compound, symmetry, case, method, remark, result, experiment
Na₂AlGaSe₄, "I-42m, no. 121", -, PBEsol, without LO-TO splitting, top zone-centre optical mode 365 1/cm, -
Nb₂TaC₃, "Immm, no. 71", -, HSE06, without LO-TO splitting, top zone-centre optical mode 647 1/cm, -
HfRuNiZn, "Pmmm, no. 47", -, r2SCAN, -, total EPC strength λ 0.110; electronic mean free path at T = 300 K 23.96 nm, -
Al₈P₃As₄Sb, "Pm, no. 6", -, PBEsol, -, longitudinal wave velocity of the polycrystalline aggregate 6.161 km s⁻¹; polycrystalline shear wave velocity 3.449 km s⁻¹; θ_D from elastic constants 404.1 K, -
Li3YAs2, P-3m1, -, HSE06, -, computed direct band gap 1.821 eV, -
BiSbSeTe2, R-3m, -, HSE06, -, computed direct band gap 0.497 eV; reciprocal of the direction-averaged inverse hole effective mass 0.150 m0, -
MnIn₄, "Im-3m, no. 229", -, r2SCAN, -, V/N 24.3 Å^3/atom, -
HfZr₄, "Immm, no. 71", ε_biax = +1% in the (010) plane, r2SCAN+SOC, -, V/N 23.2 Å^3/atom, -
SrRhCoAs₂, "I-4m2, no. 119", -, SOGGA, -, computed E_gap 0.00 eV, -
Ti₃Zn₂Ga, "P4/mmm, no. 123", ε_biax = -0.75% in the (001) plane, HSE06, -, V/N 15.3 Å^3/atom, -
Hg2SiS4, I-4, -, MACE-MPA-0 (machine-learned potential), -, Voigt–Reuss–Hill shear modulus 17.20 GPa; E_Hill 43.45 GPa; second-order elastic constant C11 49.62 GPa; second-order elastic constant C12 31.28 GPa; second-order elastic constant C13 19.74 GPa; second-order elastic constant C33 39.82 GPa, -
DyCu₃Ga₂, "P6/mmm, no. 191", -, PBEsol, -, ΔE_f -0.34 eV atom⁻¹, -
Mg₂ScAu, "P4mm, no. 99", -, PET-OMat-S (machine-learned potential), without LO-TO splitting, top zone-centre optical mode 241 1/cm, -
LiBrF6, R-3m, -, PET-MAD-S 1.6 (machine-learned potential), -, second-order elastic constant C11 8.07 GPa; second-order elastic constant C12 9.48 GPa; second-order elastic constant C13 11.92 GPa; second-order elastic constant C33 73.15 GPa; second-order elastic constant C44 7.36 GPa, -
MnP-type PdSi, -, ε_biax = -3.6% in the (100) plane, HSE03, -, lowest zone-center optical phonon frequency (negative if imaginary) 96.81 1/cm, -
CdTlPSe, R3m, -, PET-MAD-S 1.6 (machine-learned potential), -, second-order elastic constant C44 13.78 GPa; Poisson's ratio (Voigt–Reuss–Hill average) 0.338; longitudinal wave velocity of the polycrystalline aggregate 3.482 km s⁻¹; polycrystalline shear wave velocity 1.721 km s⁻¹; θ_D from elastic constants 188.7 K, -
SrAuSb, P-6m2, -, PBEsol, -, average DOS within approximately ±0.2 eV of the Fermi level 0.203 states/eV per atom, -
SrScAgSe₃, "Cmcm, no. 63", -, BLYP, -, V/N 25.8 Å^3/atom, -
HfAl2, P6/mmm, -, PBEsol, -, average DOS within approximately ±0.4 eV of the Fermi level 0.528 states/eV per atom; largest normal-mode wavenumber at the simulation cell's Brillouin-zone center 424.3 1/cm, -
Si₃Ge₇, "R3m, no. 160", ε_biax = +1% in the (0001) plane, r2SCAN, -, cell parameter a 3.999 Å; c lattice constant 48.30 Å; theoretical density 4.414 g/cm^3; mean nearest-neighbour (NN) spacing 2.425 Å; shortest bond length from Ge to its first coordination sphere 2.399 Å; distance from germanium to the furthest atom in its first coordination sphere 2.453 Å, -
ZrTaNb2, Fm-3m, -, r2SCAN, -, cell parameter a 6.726 Å; theoretical density 9.996 g/cm^3; mean nearest-neighbour (NN) spacing 2.913 Å, -
Fe₃CoPt₂, "P4/mmm, no. 123", -, r2SCAN, -, ΔE_f -0.27 eV atom⁻¹, -
CsWBr₆, "R-3m, no. 166", ε_biax = +3% in the (0001) plane, SevenNet-l3i5 (machine-learned potential), without LO-TO splitting, top zone-centre optical mode 209 1/cm, -
In₅SnSb₃Te, "P1, no. 1", uniaxially strained by -2.4% along [010], r2SCAN, -, V/N 35.4 Å^3/atom, -
Ag₂InAlS₂Se₂, "P1, no. 1", -, HISS, without LO-TO splitting, top zone-centre optical mode 435 1/cm, -
TiRu3B, Pm-3m, -, HSE06, -, computed E_gap 0.00 eV, -
Sr₂Y₂O₅, "C2/m, no. 12", fixed Sr₂Sc₂O₅ cell, HSE06, without LO-TO splitting, top zone-centre optical mode 705 1/cm, -
Ga₃N₂As, "P3m1, no. 156", ε_biax = +1% in the (10-10) plane, AM05, -, computed E_gap 0.00 eV, -
lithium niobate-type MgTiO₃, -, -, PBEsol, -, lowest zone-center optical phonon frequency (negative if imaginary) 239.8 1/cm; average high-frequency dielectric constant 5.146; directionally averaged long-wavelength refractive index 2.268; birefringence (n_e − n_o) -0.115, "MgTiO3 (geikielite (hexagonal), R-3): refractive index 2.19 (mean index)"
Ta₃NbRh₄In₂, "Amm2, no. 38", +1.6% biaxial (010) strain at constant perpendicular cell length, PET-OMAD-S (machine-learned potential), without LO-TO splitting, top zone-centre optical mode 217 1/cm, -
Ag₅Mg, "R32, no. 155", -, HSE06, -, ΔE_f -0.10 eV atom⁻¹, -
HfTi₂S₆, "R-3, no. 148", -, mTASK, -, computed E_gap 1.05 eV, -